Simulation summary

formula & symmetry & system & functional & remark & result \\
\hline
V_O near the SiO2/GaN interface on the polar faces of GaN & - & 4.8 Å into the amorphous SiO2 from interface 2, the N face, (000-1), of GaN against SiO2, at a site bonded to 2 Si & TASK & one site in one model; a metastable level in HSE06; the same calculation in HSE06 missed its lab check & Fermi level position above the GaN VBM where the stable charge state changes between +1 and 0 0.67 eV \\
adlayer of NH3 on the Si-terminated (10-12) surface of NbSi2 & - & 1.53 nm² cell & RPBE//rev-vdW-DF2 & not checked against measurements; the surface itself rearranges; at best metastable in rev-vdW-DF2 & E_ads per adsorbate at 4.6 nm⁻² (average, negative = bound) -0.05 eV \\
bixbyite In2O3 & - & zinc on the indium site complexed with a hydrogen interstitial defect, charge +1, spin 1/2, on the In site with 6 O at a mean 2.19 Å, about C1 symmetry, nucleus: In with 6 O at 2.13 to 2.29 Å, 4.79 Å from the atom with the most spin & hybrid DFT (HSE06) & - & net unpaired spin inside the atomic Voronoi polyhedron 0.000 electrons; s contribution to the site's PAW-sphere spin magnetisation -0.002 electrons; d-projected spin magnetization within the atom's PAW sphere 0.002 electrons \\
hydrolysis of the Si–N bond in the silicon nitride cluster model Si(NH2)(OH)2-NHSiH3 by water in aqueous solution & - & 3 further explicit waters, in pure water, associative path & ωB97M-V/SMD//B3LYP-D4 & this method missed its lab check & Gibbs free energy of the reactant complex relative to the separated reactants at 25 °C 20.7 kJ/mol; ΔG_TS1 vs. isolated reactants (Si–O bond making plus 2 H transfers, T = 25 °C) 53.8 kJ/mol; G(first intermediate, adduct) − G(separated reactants) at 25 °C -10.0 kJ/mol; Gibbs free energy change from the isolated reactants to the second transition state (hydrogen transfer) at 25 °C 34.6 kJ/mol; Gibbs free energy change from the separated reactants to the second intermediate, an adduct, at 25 °C 33.2 kJ/mol; ΔG(separated reactants → adduct IM3) at 25 °C 16.4 kJ/mol \\
gas-phase dissociative electron attachment e⁻ + Hf(NMe2)2(OH) → Hf(NMe2)2 + OH⁻ & - & - & r2SCAN-D4//ωB97X-D3(BJ) & not checked against measurements & thermodynamic energy threshold E_thr at 0 K 4.11 eV \\
single Mo adatom on Ru_1ML/Mo(110) (pseudomorphic) & - & - & RPBE & not checked against measurements; the added element's arrangement is assumed & hopping barrier along the easiest diffusion direction 0.622 eV; adatom–surface atom exchange barrier, Eex 0.621 eV \\
gas-phase dissociation Ta(NtBu)(OH)3⁺ → Ta(OH)3⁺ + NtBu & - & - & ωB97M-V//ωB97X-D3(BJ) & not checked against measurements & dissociation energy at 0 K 4.03 eV \\
GaN & - & silicon on the nitrogen site, with the pure elements as reservoirs & rev-vdW-DF2 with HSE06 band edges & not checked against measurements & E_form (EF at midgap) 5.90 eV; defect charge state q (EF at midgap) 0.00 e \\
the reaction Ti(CH3CH(CH3)O)(CH3C(CH3)O)* → Ti(CH3CH(CH3)O)* + CH3C(CH3)O* on Al-terminated Al3Ti(110) & - & - & harmonic transition-state theory on r2SCAN+rVV10//rev-vdW-DF2 & the same calculation in rev-vdW-DF2 missed its lab check on barriers; the saddle has no imaginary mode on a rigid slab & 300 °C reverse rate constant per site at unit coverages, log10(k/s⁻¹) 9.2 \\
RuAl(110) + 8.0 S/nm² (adsorbed on the bare surface) & - & reaction H2S(g) → S(surface) + H2(g), 1.00 nm² cell & RPBE//r2SCAN+rVV10 & r2SCAN+rVV10 missed its lab check; r2SCAN+rVV10's magnetism here may be an artefact & cumulative average reaction energy up to this coverage, starting from zero -1.41 eV \\
interstitial O in amorphous InGaZnO4 of low density (5.53 g/cm³) & - & Fermi level at the conduction band minimum, against ½O2 & HSE06 (relaxed in HSE06) & a learned potential made the glass; not checked against measurements, and a related check on crystals missed & SD of E_form over sites (charge state 0) 0.26 eV; SD of E_form over sites (charge state -1) 0.32 eV; SD of E_form over sites (charge state -2) 0.42 eV \\
clean W(110) surface & - & reaction HfCp(NMe2)3 → C11H22HfN3* + H* (by C-H scission; HfCp(NMe2)3 = (cyclopentadienyl)tris(dimethylamido)hafnium) at a full inhibitor layer of 1-hexyne (bound by BuCCH → C6H9* + ½ H2; 5.4 per nm²), less one molecule per cell,, 1.48 nm² cell, gas at 10 Pa & transition-state theory on rev-vdW-DF2//r2SCAN+rVV10 & not checked against measurements; an unconfirmed saddle; with estimated vibrations & Arrhenius parameter Ea for the rate constant from the adsorbed state at 250 °C 2.49 eV; log10 of the rate constant from the adsorbed state in s⁻¹ at 250 °C -15.8; lg of the reactive collision probability at the surface at 250 °C -31.0 \\
SiH3F/Ir(211) & - & - & rev-vdW-DF2 & this method missed its lab check on binding energies; some starts fell apart, so it may be short-lived & free energy of adsorption with harmonic vibrational contributions at 200 °C and 10 Pa 0.72 eV; free energy of adsorption with harmonic vibrational contributions at 300 °C and 10 Pa 0.92 eV; free energy of adsorption with harmonic vibrational contributions at 400 °C and 10 Pa 1.12 eV \\
an isolated pair of neutral Al and Si atoms & - & lowest electronic state found & scalar-relativistic r2SCAN & - & energy of the highest occupied orbital at an internuclear distance of 0.4 Å -4.66 eV; energy of the highest occupied orbital at an internuclear distance of 0.45 Å -5.56 eV; energy of the highest occupied orbital at an internuclear distance of 0.5 Å -4.93 eV; energy of the highest occupied orbital at an internuclear distance of 0.6 Å -6.69 eV; energy of the highest occupied orbital at an internuclear distance of 0.7 Å -6.91 eV; energy of the highest occupied orbital at an internuclear distance of 0.8 Å -6.70 eV \\
SiC & P63mc & interstitial Na at the quadruple Shockley stacking fault (4,4) on (0001), 4H polytype, Zhdanov numbers counted towards the Si face, charge +1 & HSE06 on r2SCAN geometries (VASP) & not checked against measurements; uncertain by about 0.01 eV from the potential step across the fault & energy of segregation from the guest's lower-energy side of the polar fault to its preferred site within or next to the fault (negative when bound) 0.126 eV \\
isolated slab of 8 cation layers cleaved from bulk α-Ga2O3 (corundum, R-3c) along the (01-12) plane & - & indexed on a 5.0 × 5.0 × 13.4 Å cell, with 3 H2O taken up on each face per 27 Å² cell & r2SCAN on r2SCAN+rVV10 geometries & not checked against measurements & energy relative to the bulk β (C2/m) phase and free H2O at 0 K -100.6 meV per cation; energy of the crystal that it was cut from relative to the bulk β (C2/m) phase 28.6 meV per cation \\
a-In–Ga–Zn–O with cation ratio In:Ga:Zn = 2:1:2 & - & O atom (neighbours Zn at 1.95 Å (which has 4 O), In at 2.09 Å (6 O), In at 2.20 Å (6 O)), defect-free, quenched sample 3, 1 eV broadening, energy scale calibrated to ZnO's measured peak & r2SCAN with a full core hole & not checked against measurements; a learned potential made the glass & cross section at the 1st of 4 maxima in the O K-edge NEXAFS spectrum 0.96 Mb; O K-edge absorption cross section at the 2nd of 4 peaks 0.77 Mb; absolute height of the 3rd of 4 oxygen K-edge absorption peaks 0.58 Mb; maximum cross-section of the 4th of 4 peaks in the O K-edge absorption spectrum 0.65 Mb \\
thermal-mode ALD of Mo3Si, step 1 MoI4, step 2 SiHCl3, step 3 H2, on the Si-terminated Mo3Si(110) growth surface & - & doses: 10 Pa for 2 s then 100 Pa for 10 s then 100 Pa for 10 s, with 5 s purges & a mean-field microkinetic model on r2SCAN+rVV10//rev-vdW-DF2 (worse than guessing on published processes) & this model missed its lab check; growth from the precursor alone may be false; unlimited, CVD-like growth from an endless supply of gas, off the film's composition, with solid MoI2 favoured; the amount may depend on the film's assumed reach & net number of Mo atoms deposited per unit area per cycle at 300 °C 18 atoms/nm²; net number of Si atoms deposited per unit area per cycle at 300 °C 37 atoms/nm² \\
O vacancy with added 2 H near the interface of orthorhombic Hf0.5Zr0.5O2(100) on amorphous SiO2 & - & 0.3 Å into the orthorhombic Hf0.5Zr0.5O2 from interface 1 & DFT (r2SCAN) & one site in one model; includes a wider rearrangement of the stack; not checked against measurements & energy released on binding 2 free H atoms at constant charge +1 4.86 eV \\
a-In–Ga–Zn–O with cation ratio In:Ga:Zn = 4:1:1 & - & In atom (with a share of the trapped electrons; neighbours O at 2.07, 2.21, 2.24 and 2.33 Å; nearest metal In at 2.84 Å; 2.47 Å from the defect) at interstitial H (charge -1; as a hydroxyl; nearest metals In at 2.4 Å, In at 2.5 Å, In at 2.8 Å, In at 2.9 Å and In at 2.9 Å) & HSE06 on r2SCAN geometries & such values missed their lab check, which had only other elements; a learned potential made the glass; it may ionize in a larger cell; metals trap two of the electrons, and in HSE06 such forms are almost never as stable as charge +1; includes a lasting rearrangement of the glass & indium-115 quadrupolar coupling C_Q -153 MHz; EFG asymmetry parameter η 0.78 \\
pair of neutral Be and S atoms in vacuum & - & lowest electronic state found, relative to the separate atoms & scalar-relativistic CCSD(T) & not checked against measurements & E_int at R = 0.35 Å 516.5 eV; E_int at R = 0.4 Å 370.2 eV; E_int at R = 0.45 Å 270.0 eV; E_int at R = 0.5 Å 200.6 eV; E_int at R = 0.6 Å 117.4 eV; E_int at R = 0.7 Å 74.20 eV \\
additional aluminum atom in the amorphous Y2Si2O7 matrix & - & charge +1, Fermi level at mid-gap, mean over cells' lowest sites & DFT (r2SCAN) & not checked against measurements; a learned potential made the glass & E_sol (ref. bulk Al) -1.16 eV; E_sol (ref. free Al atom) -4.75 eV \\
Ge & - & oxygen substitutional, neutral, O relaxed off the site, 1e20 defects/cm³ & r2SCAN + T-matrix and Boltzmann transport & this method missed its lab check; rough, as an atom is too loosely held to be harmonic; sensitive to a small gap between the defect's levels & mean phonon scattering rate at 0.5 THz due solely to defect-induced IFC changes 0.30 ns⁻¹; mean phonon scattering rate at 1 THz due solely to defect-induced IFC changes 44 ns⁻¹; mean phonon scattering rate at 1.5 THz due solely to defect-induced IFC changes 110 ns⁻¹; mean phonon scattering rate at 2 THz due solely to defect-induced IFC changes 110 ns⁻¹; mean phonon scattering rate at 3 THz due solely to defect-induced IFC changes 96 ns⁻¹; mean phonon scattering rate at 4 THz due solely to defect-induced IFC changes 53 ns⁻¹ \\
MoSi2 & I4/mmm, no. 139 & C11b structure, under a constant hydrostatic pressure of 4 GPa, in tension along [001], other stresses relaxed, stress and strain counted from the hydrostatic state & DFT (r2SCAN) & past the first instability in r2SCAN & true stress σ at a tensile strain of 12.5% 37.9 GPa; true stress σ at a tensile strain of 15% 40.4 GPa; true stress σ at a tensile strain of 17.5% 41.6 GPa; true stress σ at a tensile strain of 20% 41.6 GPa; true stress σ at a tensile strain of 22.5% 40.5 GPa \\